Calculated properties

| Crystal | Symmetry | System | Theory | Remark | Result | experiment |
|---|---|---|---|---|---|---|
| half-Heusler TiNiGe | F-43m | temperature: 300, grain: 20 | Boltzmann equation in r²SCAN+rVV10 | - | direction-averaged lattice contribution to the thermal conductivity at 300 K from Boltzmann transport theory at the r2SCAN level 26.82 W m-1 K-1; minimum over directions of the lattice thermal conductivity κ_l at 300 K from r2SCAN Boltzmann transport 26.82 W m-1 K-1; lattice thermal conductivity anisotropy ratio κ_max/κ_min at 300 K (BTE, r2SCAN) 1.00; average phonon broadening relative to mode frequency at 300 K from the BTE with the r2SCAN functional 0.31 %; off-diagonal share of the lattice thermal conductivity at 300 K from r2SCAN Boltzmann transport 0.29 %; r²SCAN+rVV10 κ_l,avg at T = 300 K and grain size d = 20 nm 8.21 W m-1 K-1 | - |
| Cs2SnSiTe4 | P21/c | temperature: 300 | Boltzmann equation in r²SCAN+rVV10 | - | direction-averaged lattice contribution to the thermal conductivity at 300 K from Boltzmann transport theory at the r2SCAN level 0.22 W m-1 K-1; minimum over directions of the lattice thermal conductivity κ_l at 300 K from r2SCAN Boltzmann transport 0.21 W m-1 K-1; lattice thermal conductivity anisotropy ratio κ_max/κ_min at 300 K (BTE, r2SCAN) 1.08; r2SCAN+vdW average phonon linewidth-to-frequency ratio at 300 K 4.8 %; relative coherence contribution to the lattice thermal conductivity at 300 K (dispersion-corrected r2SCAN) 48 % | - |
| GaAl(BO3)2 | R-3, #148 | temperature: 300, grain: 20 | Boltzmann equation in r²SCAN | - | direction-averaged lattice contribution to the thermal conductivity at 300 K from Boltzmann transport theory at the r2SCAN level 20.79 W m-1 K-1; minimum over directions of the lattice thermal conductivity κ_l at 300 K from r2SCAN Boltzmann transport 19.62 W m-1 K-1; lattice thermal conductivity anisotropy ratio κ_max/κ_min at 300 K (BTE, r2SCAN) 1.09; average phonon broadening relative to mode frequency at 300 K from the BTE with the r2SCAN functional 0.82 %; off-diagonal share of the lattice thermal conductivity at 300 K from r2SCAN Boltzmann transport 1.65 %; mean phonon thermal conductivity κ_ph at 300 K and 20 nm grain size calculated with the r2SCAN functional 7.6 W m-1 K-1 | - |
| wakefieldite (YVO4) | - | temperature: 300 | Boltzmann equation in r²SCAN | - | direction-averaged lattice contribution to the thermal conductivity at 300 K from Boltzmann transport theory at the r2SCAN level 9.22 W m-1 K-1; minimum over directions of the lattice thermal conductivity κ_l at 300 K from r2SCAN Boltzmann transport 8.14 W m-1 K-1; lattice thermal conductivity anisotropy ratio κ_max/κ_min at 300 K (BTE, r2SCAN) 1.40; average phonon broadening relative to mode frequency at 300 K from the BTE with the r2SCAN functional 1.90 %; off-diagonal share of the lattice thermal conductivity at 300 K from r2SCAN Boltzmann transport 5.00 % | thermal conductivity 9.5 W/(m K) (single crystal, along c, undoped, approximate literature average) |
| Rb2CuAl3Te6 | C2/c, #15 | temperature: 300 | Boltzmann equation in r²SCAN | - | direction-averaged lattice contribution to the thermal conductivity at 300 K from Boltzmann transport theory at the r2SCAN level 0.46 W m-1 K-1; minimum over directions of the lattice thermal conductivity κ_l at 300 K from r2SCAN Boltzmann transport 0.29 W m-1 K-1; lattice thermal conductivity anisotropy ratio κ_max/κ_min at 300 K (BTE, r2SCAN) 2.01; average phonon broadening relative to mode frequency at 300 K from the BTE with the r2SCAN functional 4.51 %; off-diagonal share of the lattice thermal conductivity at 300 K from r2SCAN Boltzmann transport 36.69 % | - |
| CuCdPtTiO6 | P222_1, #17 | temperature: 300 | Boltzmann equation in r²SCAN+rVV10 | without scattering by spins | direction-averaged lattice contribution to the thermal conductivity at 300 K from Boltzmann transport theory at the r2SCAN level 6.13 W m-1 K-1; smallest principal value of the lattice thermal conductivity tensor at 300 K from r²SCAN with van der Waals interactions 4.04 W m-1 K-1; ratio of the largest to the smallest principal lattice thermal conductivity at 300 K in r2SCAN with van der Waals interactions 2 | - |
| Cs2Cd5SnSe8 | C2/c, #15 | temperature: 300 | Boltzmann equation in r²SCAN+rVV10 | - | direction-averaged lattice contribution to the thermal conductivity at 300 K from Boltzmann transport theory at the r2SCAN level 0.35 W m-1 K-1; minimum over directions of the lattice thermal conductivity κ_l at 300 K from r2SCAN Boltzmann transport 0.26 W m-1 K-1; lattice thermal conductivity anisotropy ratio κ_max/κ_min at 300 K (BTE, r2SCAN) 1.51; r2SCAN+vdW average phonon linewidth-to-frequency ratio at 300 K 5.4 %; relative coherence contribution to the lattice thermal conductivity at 300 K (dispersion-corrected r2SCAN) 52 % | - |
| AlBN2 | P-4m2, #115 | temperature: 300, grain: 20 | Boltzmann equation in r²SCAN | - | direction-averaged lattice contribution to the thermal conductivity at 300 K from Boltzmann transport theory at the r2SCAN level 92.63 W m-1 K-1; minimum over directions of the lattice thermal conductivity κ_l at 300 K from r2SCAN Boltzmann transport 76.75 W m-1 K-1; lattice thermal conductivity anisotropy ratio κ_max/κ_min at 300 K (BTE, r2SCAN) 1.31; average phonon broadening relative to mode frequency at 300 K from the BTE with the r2SCAN functional 0.54 %; off-diagonal share of the lattice thermal conductivity at 300 K from r2SCAN Boltzmann transport 0.15 %; mean phonon thermal conductivity κ_ph at 300 K and 20 nm grain size calculated with the r2SCAN functional 23.6 W m-1 K-1 | - |